Computed values

compound  symmetry  case  functional  remark  result
ZnInGaO4  R3m  Zr on Zn's site, ordered model, charge +2  HSE06  its small supercell probably lowers the symmetry  on-site IFC of Zr (softest axis) 28.4 eV/Å²; Zr self-force constant in the principal direction of intermediate stiffness 30.6 eV/Å²; on-site force constant of Zr along the stiffest direction 30.6 eV/Å²
clean (100) surface of TiN  -  reaction Ru(C6H6)(chd) → Ru(chd)* + C6H6* (Ru(C6H6)(chd) = (benzene)(1,3-cyclohexadiene)ruthenium) at a full inhibitor layer of aniline (bound by aniline → C6H6N* + ½ H2; 4.5 per nm²), less one molecule per cell,, 1.78 nm² cell  r2SCAN+rVV10  not checked against measurements; from a constrained structure, not a true saddle  transition-state level, with the zero of energy at the separated reactants 2.53 eV; ETS(inhibited) − ETS(uninhibited), each at its best site 3.50 eV
B4 zinc oxide  -  C at the O position (C_O), charge -1, spin 1/2, about C1 symmetry, nucleus: O with 4 Zn at 1.96 to 2.04 Å, 3.19 Å from the atom with the most spin  r2SCAN on HSE06 geometries  in a test radical the isotropic part was over 25% off the all-electron value  ¹⁷O isotropic hyperfine coupling constant -26.2 MHz; axial component of the ¹⁷O hyperfine tensor, (A∥ − A_iso)/2 -6.43 MHz
a 2-atom W cluster on α-cristobalite SiO2(101) with 4.9 NH2 per nm²  -  -  r2SCAN+rVV10  the surface is metastable, as it has a lower form; this method missed its lab check; reactions weren't searched for, so a lower one may exist  energy of the configuration with broken surface bonds relative to the lowest-energy intact one -1.41 eV
TiI4 adsorbed on the bare (110) facet of Mo  -  coverage 0.89 per nm², intact  r2SCAN+rVV10  partly dissociated, with a bond stretched by over 18%; at best metastable, as a reacted form is lower in r2SCAN+rVV10  deformation energy of the substrate 0.29 eV; adsorbate strain energy (distortion/interaction analysis) 3.66 eV; interaction energy (E_int) of the distorted fragments, adsorbate and surface -10.26 eV; nonlocal dispersion contribution to the adsorption energy -1.17 eV; ΔZPE_ads 0.01 eV; highest-frequency harmonic mode of the adsorbate 276 cm-1
slab model of the orthorhombic Pca21 ZrO2 (100) surface (free-standing, 2 cation layers)  -  polar axis c, bare  LDA on r2SCAN+rVV10 geometries  not checked against measurements  E(parent bulk) − E(monoclinic P21/c bulk) 40.1 meV per cation
the reaction chd* → cyclo[CH2CHCHCHCHCH]* + H* on Ru(0001) precovered with 9.8 O per nm²  -  1.02 nm² cell, chd: 1,3-cyclohexadiene  harmonic transition-state theory on optB88-vdW//rev-vdW-DF2  the same calculation in rev-vdW-DF2 missed its lab check on clean surfaces' barriers; any barrier to entering the layer is left out  log10(reaction probability per collision from the gas) at 300 °C, site blocking by the layer ignored 0.0
third transition state in the aqueous cleavage of the Si-N bond of SiF3-NHSiH3 (a cluster model of silicon nitride) by F⁻ with NH4⁺  -  3 further explicit waters, etchant at 1 mol/L, its parts already together, associative path; at this point: H transfer  ωB97M-V/SMD//B3LYP-D4  -  Wiberg bond order (WBO) of the silicon–nitrogen bond to the leaving group 0.54; IAO charge on the central Si atom 1.96 e; IAO-derived partial atomic charge on the N being displaced -1.07 e
H_i near the interface of Al0.25Ga0.75N grown pseudomorphically on GaN(0001)  -  2.5 Å into the GaN from interface 2, the N face, (000-1), of GaN against Al0.25Ga0.75N, bonded to 1 N at charge +1, bonded to 3 Ga at charge -1  HISS  one site in one model; the same calculation in HSE06 missed its lab check  +1/-1 trap level above the GaN valence band edge 3.34 eV
(010)-oriented 180° domain boundary in polar orthorhombic HfO2, space group Pca2_1  -  with the tetragonal pattern reversed and the polar layers in register, which is locally Pbca, strained across the polar axis by +3% along a and 0% along b  LDA on r2SCAN+rVV10 geometries  not checked against measurements  domain wall formation energy (DWE) -17.5 mJ/m²; Em of the whole wall for one step, with O retained in its cation tetrahedron 740.5 mJ/m²
bare Cu(111) versus amorphous SiO2 with 4.1 OH per nm²  -  initial uptake of (diisopropylamino)silane after the inhibitor aniline (100 Pa; a full layer wherever it stays), precursor at 10 Pa  transition-state theory on optB88-vdW//r2SCAN+rVV10 (no better than guessing on published processes)  r2SCAN+rVV10 missed its lab check on sticking probabilities; first steps on ideal surfaces, not a film's selectivity; one patch of a glass that a learned potential made; the reference surface relaxed to a lower form; the slab has a lower form; this approach missed its lab check on selectivity; uptake on Cu(111) is rough  decadic logarithm of the uptake rate ratio r(Cu(111))/r(SiO2) at 150 °C 0.0; decadic logarithm of the uptake rate ratio r(Cu(111))/r(SiO2) at 250 °C 0.0; decadic logarithm of the uptake rate ratio r(Cu(111))/r(SiO2) at 350 °C 0.1
In-Ga-Zn oxide (amorphous, 1:1:2 metal atomic ratio)  -  O atom (bonded to 2 In and 1 Zn; to 2 In, 1 Ga and 1 Zn without the defect; 3.92 Å from the defect) at interstitial H (charge -1; as a hydroxyl; nearest metals Ga at 2.3 Å, Zn at 2.4 Å, Zn at 2.5 Å, Zn at 2.5 Å and In at 3.1 Å)  r²SCAN  such values missed their lab check; a learned potential made the glass; it may ionize in a larger cell; metals trap two of the electrons, and in HSE06 such forms are almost never as stable as charge +1  ¹⁷O quadrupolar coupling constant C_Q 4.48 MHz; asymmetry parameter η of the electric field gradient tensor 0.45
AlH2(Me-amd)* → AlH2* + Me-amd* on IrAl(110) (Al/Ir termination)  -  Me-amd: N,N'-dimethylacetamidinate  harmonic transition-state theory on optB88-vdW//rev-vdW-DF2  the same calculation in rev-vdW-DF2 missed its lab check on barriers; the barrier may be far too high, as the path may not begin at the reactant's lowest pose; DFT didn't follow the whole path  log10 of the probability of reaction per surface impingement from the gas at 300 °C 0.0
GaN  P63mc  wurtzite structure, in tension along [0001], other stresses relaxed  PBEsol  -  Cauchy stress at 1% tensile strain 3.41 GPa; Cauchy stress at 2.5% tensile strain 8.53 GPa; Cauchy stress at 5% tensile strain 16.6 GPa; Cauchy stress at 7.5% tensile strain 23.8 GPa; Cauchy stress at 10% tensile strain 29.6 GPa; Cauchy stress at 12.5% tensile strain 33.2 GPa
reaction [Ga(H2O)6]³⁺ + C6H5O⁻ ⇌ [Ga(C6H5O)(H2O)5]²⁺ + H2O in aqueous solution  -  ligand, in any protonation state: phenolate  LC-ωPBE-D3(BJ)/SMD//B3LYP-D4 with no outer waters  the same calculation in ωB97M-V/SMD missed its lab check; the method's mean absolute error on like measurements is 8.8 log units  decadic logarithm of the complexation constant at 25 °C 17.3
missing O atom near the interface of amorphous Al2O3 with amorphous SiO2  -  0.5 Å into the amorphous Al2O3 from interface 2, at a site bonded to 3 Al  r²SCAN  one site in one model; includes a wider rearrangement of the stack; not converged with the cell's size; a lower structure may be missing; the same calculation in HSE06 missed its lab check  thermodynamic transition level ε(+2/0) relative to the valence band maximum of amorphous Al2O3 2.62 eV